Calculated properties

With PET-OMat-S (machine-learned potential), we obtain for CoCuLuP2 [I-4m2] (remark: without LO-TO splitting) a top optical phonon of 392 cm-1.
Calculations on ScBiS3 [P-1] (P-1 order with 75% unlike pairs) with PET-OMat-S (machine-learned potential) yield a transverse speed of sound in a polycrystal of 2.052 km/s and an elastic Debye temperature of 231.5 K.
Experimentally, Ag5Sr (hexagonal, P6/mmm) has a density of 8.16 g/cm³. With PBEsol, we obtain for Ag5Sr [F-43m] a lattice constant a of 7.837 Å, a density of 8.652 g/cm³ and a mean distance to the nearest neighbour of 2.920 Å.
With PBEsol, we obtain for In3GaAl2As6 [Cm] (+1.2% biaxial strain in the (001) plane) an onset of strong absorption (10 per μm) of 1.691 eV, a reflectance at 589 nm of 43.68 %, a refractive index at 589 nm of 4.347, an extinction coefficient at 589 nm of 1.511, a refractive index at 193 nm of 0.974 and an extinction coefficient at 193 nm of 2.390.
With LDA, we obtain for NiCo5Ge4 [Pm] (remark: doubtful: it includes the strain energy of another functional's geometry) an energy of formation of -0.23 eV/atom.
With r²SCAN+D3(BJ), we obtain for HfTiTa2Se2Te6 [P1] a volume of 26.8 Å³/atom.
Calculations on ZnAs2Te [R3m] with BEEF-vdW yield a calculated smallest direct gap of 0.458 eV.
Calculations on AlAg2MgBa [F222] (ordered, space group F222) with N12 (remark: doubtful: it includes the strain energy of another functional's geometry) yield an energy of formation of -0.11 eV/atom.